Simulation summary

tetragonal Rh₅Ni [#123] by r²SCAN+rVV10 → average DOS within approximately ±0.4 eV of the Fermi level 1.400 states/eV per atom
tetragonal VIr [#123], with the lattice vectors of VNi by DFT-r2SCAN → wavenumber of the lowest-lying optical phonon at the Brillouin zone centre (negative if imaginary) 245.4 cm-1
triclinic AsSBr [#2] by rVV10 (remark: without LO-TO splitting) → highest Γ-point phonon frequency 309 cm-1
hexagonal PtS₂ [#186] by HSE06+D3(BJ) → calculated band-gap energy 1.3 eV; vs expt.: PtS2 (P-3m1): band gap = 0.95 eV (layer-type structure)
Pt10SiGe [P-1] by DFT-HSE06 (remark: doubtful: the cell and its end members may not have kept one structure) → E_mix (ref. Pt₅Ge and Pt₅Si, both C2/m) 2.770 meV/atom
monoclinic Au₂Al [#11] by DFT-PBEsol → mean atomic volume 17 A^3/atom
tetragonal CsRbCa₂As₂ [#99] by DFT-PBEsol → electron effective mass m* 0.22 mₑ
rhombohedral YZn₂SbO₆ [#146] by SG4 → mean electronic dielectric constant ε_∞ 4.406, directionally averaged long-wavelength refractive index 2.099, birefringence (n_e − n_o) -0.033
MgRh2AgB [P4/mmm] by AM05 → formation enthalpy -0.2 eV per atom
orthorhombic ScSn [#63] by r²SCAN+SOC → average DOS within approximately ±0.2 eV of the Fermi level 0.549 states/eV per atom, mean Fermi velocity ⟨v_F⟩ 4.504 10⁵ m/s
rhombohedral Rb₃Ag₃Sb₂ [#166], with the lattice vectors of Cs₃Ag₃Sb₂ by DFT-r2SCAN → average distance from each atom to its closest neighbor 3.193 Å, Rb-site bond distance averaged over the first neighbor shell 4.119 Å
tetragonal FeCo₂In₄ [#139] by SevenNet-l3i5 (machine-learned potential) → mean atomic volume 18 A^3/atom
orthorhombic VMoSi₂ [#25] by PET-OMAD-S (machine-learned potential) (remark: without LO-TO splitting) → highest Γ-point phonon frequency 446 cm-1
tetragonal Sr₄AsBiO [#107] by DFT-PBEsol → electron effective mass m* 0.22 mₑ
tetragonal Ti₅TaSb₂ [#115] by rev-vdW-DF2 → formation enthalpy -0.3 eV per atom
ZrSiO4 [I41/amd], +3% biaxial strain in the (110) plane by DFT-r2SCAN → lattice parameter a 6.610 Å, lattice parameter c 6.168 Å, calculated density 4.527 g/cm³, average distance from each atom to its closest neighbor 1.720 Å, minimum first-shell distance around O 1.637 Å, longest O–X distance (X = first-shell neighbor) 1.637 Å; vs expt.: unstrained ZrSiO4 (zircon (high), I41/amd): density = 4.68 g/cm³; unstrained ZrSiO4 (zircon, I41/amd): a = 6.607, c = 6.009 Å (natural, slightly radiation-damaged, R200 size fraction, X-ray powder diffraction)